Calculations on Mg on the Mo site at the (112)[1-10] symmetric tilt grain boundary in C11b MoSi2 (one solute atom per 0.82 nm²) with RPBE (remark: not checked against measurements) yield a ΔE_seg for the lowest-energy segregation site, bulk MoSi2 substitutional reference (negative = attractive) of -1.13 eV.